Computed values

gaseous LaI2⁻ (anion of: lanthanum diiodide) was studied in ωB97M-V//ωB97X-D3(BJ), where its ground-state multiplicity equals 1.
gaseous MoCp2H2 was studied in ωB97M-V//PBE0-D3(BJ), where its spin multiplicity of the ground state equals 1.
gaseous FeCpH(CO)2 was studied in ωB97M-V//PBE0-D3(BJ), where its spin multiplicity of the ground state equals 1.
gaseous Sn(O)H⁺ (rearranged, cation of: hydridooxotin) was studied in ωB97M-V//ωB97X-D3(BJ), where its ground-state multiplicity equals 1.
gaseous Rh(C4H6)⁻ (anion of: (butadiene)rhodium) was studied in ωB97M-V//ωB97X-D3(BJ) (remark: a ground state's spin is unsure), where its ground-state multiplicity equals 1.
gaseous Mo(NtBu)F (name: (tert-butylimido)fluoromolybdenum) was studied in ωB97M-V//ωB97X-D3(BJ), where its ground-state multiplicity equals 4.
gaseous [CoCl2]2 was studied in ωB97M-V//PBE0-D3(BJ) (remark: spin-contaminated; a ground state's spin is unsure), where its spin multiplicity of the ground state equals 1.
gaseous PdOF (name: fluorooxopalladium) was studied in ωB97M-V//ωB97X-D3(BJ), where its ground-state multiplicity equals 4.
gaseous CoCl2(py)⁺ (cation of: dichloro(pyridine)cobalt) was studied in ωB97M-V//ωB97X-D3(BJ), where its ground-state multiplicity equals 5.
Within ωB97M-V//ωB97X-D3(BJ), gaseous RhCp(PH3)⁻ (anion of: (cyclopentadienyl)(phosphine)rhodium) is found to have a ground-state multiplicity of 2.
gaseous CoI(CO)2 (name: dicarbonyliodocobalt) was studied in ωB97M-V//ωB97X-D3(BJ), where its ground-state multiplicity equals 3.
Within ωB97M-V//ωB97X-D3(BJ), gaseous ReF6 is found to have a ground-state multiplicity of 2.
gaseous AsF2 was studied in ωB97M-V//PBE0-D3(BJ), where its spin multiplicity of the ground state equals 2.
gaseous W(N(CH3)2)Cl4 was studied in ωB97M-V//ωB97X-D3(BJ), where its ground-state multiplicity equals 2.
Within ωB97M-V//PBE0-D3(BJ), gaseous PI2 is found to have a spin multiplicity of the ground state of 2.
gaseous Mo(CH3O)(OH)Cl3 was studied in ωB97M-V//ωB97X-D3(BJ), where its ground-state multiplicity equals 2.
Within ωB97M-V//ωB97X-D3(BJ), gaseous MoBr3⁻ (anion of: molybdenum tribromide) is found to have a ground-state multiplicity of 5.
gaseous ReI⁺ (cation of: rhenium monoiodide) was studied in ωB97M-V//ωB97X-D3(BJ), where its ground-state multiplicity equals 6.
gaseous TiF2Cl⁻ (anion of: chlorodifluorotitanium) was studied in ωB97M-V//ωB97X-D3(BJ) (remark: a ground state's spin is unsure), where its ground-state multiplicity equals 3.
gaseous TiCpBr⁺ (cation of: bromo(cyclopentadienyl)titanium) was studied in ωB97M-V//ωB97X-D3(BJ), where its ground-state multiplicity equals 2.
gaseous Ru(EtCp)Me (name: (ethylcyclopentadienyl)(methyl)ruthenium) was studied in ωB97M-V//ωB97X-D3(BJ), where its ground-state multiplicity equals 1.
Within ωB97M-V//ωB97X-D3(BJ), gaseous Ti(SH)2⁺ (cation of: bis(sulfanyl)titanium) is found to have a ground-state multiplicity of 2.
gaseous Ni(OH)(Me-amd)⁻ (anion of: (N,N'-dimethylacetamidinato)(hydroxo)nickel) was studied in ωB97M-V//ωB97X-D3(BJ), where its ground-state multiplicity equals 2.
gaseous AuCl3 (name: gold trichloride) was studied in ωB97M-V//ωB97X-D3(BJ), where its ground-state multiplicity equals 1.
gaseous AuMe3(vtms) (vtms: vinyltrimethylsilane) was studied in ωB97M-V//PBE0-D3(BJ), where its spin multiplicity of the ground state equals 1.
gaseous CoCp(CO)(PH3) was studied in ωB97M-V//PBE0-D3(BJ), where its spin multiplicity of the ground state equals 1.
Within ωB97M-V//ωB97X-D3(BJ), gaseous TaOF⁻ (anion of: fluorooxotantalum) is found to have a ground-state multiplicity of 2.
gaseous BF was studied in ωB97M-V//PBE0-D3(BJ), where its spin multiplicity of the ground state equals 1.
Within ωB97M-V//PBE0-D3(BJ), gaseous [AgH]2 is found to have a spin multiplicity of the ground state of 1.
gaseous Si(NHtBu) (name: (tert-butylamido)silicon) was studied in ωB97M-V//ωB97X-D3(BJ), where its ground-state multiplicity equals 2.
Within ωB97M-V//ωB97X-D3(BJ), gaseous Ru(CO)(PMe3)⁻ (anion of: carbonyl(trimethylphosphine)ruthenium) is found to have a ground-state multiplicity of 2.
Within ωB97M-V//ωB97X-D3(BJ), gaseous ReCl5⁻ (anion of: rhenium pentachloride) is found to have a ground-state multiplicity of 4.